First-principles data

HSE06 hybrid DFT predicts that F at an interstitial site adjacent to a substitutional Si impurity at the Ga site (F_i–Si_Ga) in IGZO (InGaZnO4) in P2/m, monoclinic (cation-ordered structure, total magnetic moment 1 μB for q = +1 and 0 μB for q = 0, metastable configuration at q = 0) (remark: the same atoms are lower as another defect; one vibration describes it poorly; such barriers missed their lab check, and real ones can be far lower) has a classical electron trapping barrier from configuration-coordinate potential energy curves, defect charge +1 before capture of 0.04 eV.

r2SCAN meta-GGA gives a substitutional vanadium impurity at the Y site in cubic yttrium oxide (6-fold O-coordinated Y site, mean distance 2.28 Å, total magnetic moment 1 μB for q = +1 and 2 μB for q = 0) (remark: a real capture probably passes through an excited state; the host also self-traps holes; such barriers missed their lab check, and real ones can be far lower) a classical activation energy for hole capture at charge 0, from the CC diagram of 0.39 eV and a Marcus activation energy for hole capture by the defect in charge state 0 of 0.31 eV.

DD-r²SCAN predicts that a Si vacancy (VSi) in zirconium silicate (ZrSiO4) in I41/amd, tetragonal (total magnetization (μB): 0 for q = -2, 1 for q = -3, metastable minimum for q = -3) (remark: one charge is never the lowest (negative U); such barriers missed their lab check, and real ones can be far lower) has a classical electron trapping barrier from configuration-coordinate potential energy curves, defect charge -2 before capture of 0.03 eV and a Marcus-theory energy barrier to electron capture, initial charge -2 of 0.02 eV.

HISS predicts that a substitutional La impurity at the Hf site adjacent to a substitutional C impurity at the O site (LaHf–CO) in monoclinic hafnium oxide in P21/c, monoclinic (4-fold Hf-coordinated O site, mean distance 2.20 Å, total magnetic moment 1 μB for q = 0 and 0 μB for q = -1) (remark: such barriers missed their lab check, and real ones can be far lower) has a classical electron trapping barrier from configuration-coordinate potential energy curves, defect charge 0 before capture of 0.56 eV and a Marcus-theory energy barrier to electron capture, initial charge 0 of 0.46 eV.